Calculated properties

ωB97M-V//ωB97X-D3(BJ) predicts that gaseous Nb(NMe2)3⁻ (quartet, anion of: tris(dimethylamido)niobium) (remark: a ground state's spin is unsure) has an electronic energy of the doublet relative to the quartet of 0.10 eV.

ωB97M-V/C-PCM//B3LYP-D4 gives the aqueous cleavage of the Si-O bond of Si(OH)2-O in the ring Si(OH)2O(Si(OH)2O)3 (a cluster model of SiO2) by water (neat H₂O, associative path, 3 added explicit H₂O) (remark: this method missed its lab check) a Gibbs energy of the product complex relative to the separated reactants (25 °C) of 8.2 kJ/mol.

r²SCAN predicts that complex of one oxygen vacancy and 2 hydrogen atoms near the a-HfO2/a-In2O3 interface (0.0 angstroms inside the HfO2 (amorphous) from interface 1) (remark: one site in one model; a lower structure may be missing; not checked against measurements) has a binding energy (positive if bound) relative to 2 free H atoms (charge +2 before and after) of 5.47 eV.

PBE0-D3(BJ) gives gaseous SiH2F2 a Si-H distance (centre to ligand) of 1.473 Å, a Si-F distance (centre to ligand) of 1.586 Å, an intrinsic atomic orbital charge on the central Si of 1.46 e and a Bader charge on the central Si of 3.05 e.

rev-vdW-DF2 gives the reaction Ti(CH3)* + H* → Ti* + CH4* on Si-terminated C49-TiSi2(021) (axes a < c < b) (remark: the saddle is only one stage's, and another may be higher; DFT didn't follow the whole path) a Ti-C distance in the transition state (breaking bond) of 2.17 Å, a C-H distance in the transition state (forming bond) of 1.68 Å, a magnitude of the transition state's imaginary frequency (rigid slab) of 883 cm-1, a net Bader charge on the adsorbate in the transition state of 0.66 e and a zero-point correction to the forward barrier of -0.06 eV.

r²SCAN predicts that an O atom (bonded to 2 In and 2 Zn; 2.76 Å from the defect) at interstitial H (charge -1; as a hydroxyl; nearest metals In at 2.6 Å, Zn at 2.6 Å, In at 2.6 Å, In at 2.6 Å and Zn at 2.7 Å) in amorphous indium gallium zinc oxide with an atomic ratio of In:Ga:Zn = 2:1:1 (remark: not checked against measurements; a learned potential made the glass; it may ionize in a larger cell; metals trap two of the electrons, and in HSE06 such forms are almost never as stable as charge +1; without the cell's charged background, about 0.2 eV higher per unit of positive charge; with the core hole its sign may differ) has an initial-state O 1s binding-energy shift (relative to its element's mean in the defect-free film) of 0.55 eV and an initial-state O 1s binding-energy shift (relative to the same atom without the defect) of -0.12 eV.

B2GP-PLYP-D3(BJ)//ωB97X-D3(BJ) gives the reaction AlCl2(NCO)(g) + e⁻ → AlCl2⁺(g) + NCO⁻(g) + e⁻ (remark: not checked against measurements) a thermochemical threshold energy at 0 K of 9.48 eV.

r²SCAN predicts that Zr in the Σ5 (001) twist grain boundary of FCC Cu (solute at the Cu site with the most free volume, 1 atom per 0.64 nm²) (remark: this method missed its lab check) has a segregation energy from a substitutional site in bulk Cu (negative if bound) of -0.85 eV.

PBE0-D3(BJ)//ωB97X-D3(BJ) predicts that gaseous RuI2(CO) (name: carbonyldiiodoruthenium) (remark: not checked against measurements) has a vertical ionization energy of 8.51 eV and an adiabatic electron affinity of 3.16 eV.

rev-vdW-DF2//r2SCAN+rVV10 predicts that the reaction H2(g) → H* + H* (dissociative adsorption) at the two atoms of one dimer (bare As and bare As) on c(4×4)β reconstruction of clean GaAs(001) (the block's central dimer, A_cell = 1.28 nm²) (remark: r2SCAN+rVV10 missed its lab check on barriers) has an activation barrier (from the adsorbed state) of 2.09 eV, a transition-state energy (relative to the separated reactants) of 2.06 eV and an overall barrier (largest rise from any state to a later one) of 2.09 eV.

B2GP-PLYP-D3(BJ)//ωB97X-D3(BJ) gives the gas-phase dissociative ionization e⁻ + AlMe2(OAc) → AlMe2⁺ + OAc + 2 e⁻ (remark: not checked against measurements) a thermochemical threshold energy at 0 K of 12.07 eV.

HSE06 gives near-interfacial H_i defect in an a-Al2O3/a-InGaZnO4 stack (5.2 Å inside a-Al2O3 from interface 2, coordinated by 1 O (q = +1) or 3 Al (q = -1)) (remark: one site in one model; a metastable level; its depth differs with its charge; this method missed its lab check; includes rebonding) a mass-weighted displacement ΔQ between the charge states (0/-1) of 6.5 amu^½ Å.

DD-PBE0 on HSE06 geometries gives Sb on Al's site in α-Al2O3 (R-3c) (charge -3, spin 1/2, about C1 symmetry, nucleus: Al with 6 O at 1.82 to 1.99 Å, 4.65 Å from the atom with the most spin) (remark: this charge is never the stable one) a quadrupole coupling eQVzz/h of ²⁷Al of -4.16 MHz and a net spin on the atom (in its Voronoi cell) of 0.007 electrons.

optB88-vdW//rev-vdW-DF2 gives *Al(C2H5)Cl → *AlCl + *C2H5 on the Al-terminated (110) facet of Al3Ti (remark: the same calculation in rev-vdW-DF2 missed its lab check; the top lies below the separated reactants or products) an activation barrier from the adsorbed reactant of 0.41 eV.

r2SCAN-D4/SMD//B3LYP-D4 predicts that the aqueous cleavage of the Hf-O bond of Hf(OH)3-OTi(OH)3 (a cluster model of doped or mixed HfO2) by water (3 extra explicit H2O, pure water, hydrolysis reaction) (remark: this method missed its lab check; includes the metal's uptake of water; the metal may hold too few waters; forms with a further bridge, which can be much lower, were left out) has a Gibbs energy of the reactant complex relative to the separated reactants (25 °C) of -59.3 kJ/mol, a Gibbs energy of the transition state relative to the separated reactants (Hf-O breaks, 25 °C) of 8.0 kJ/mol and a Gibbs energy of the product complex relative to the separated reactants (25 °C) of -22.3 kJ/mol.

CCSD(T)//ωB97X-D3(BJ) gives the gas-phase ion-pair formation e⁻ + ZrMeCl → ZrCl⁺ + CH3⁻ + e⁻ (remark: not checked against measurements; a ground state's spin is unsure) a thermochemical threshold energy at 0 K of 9.60 eV.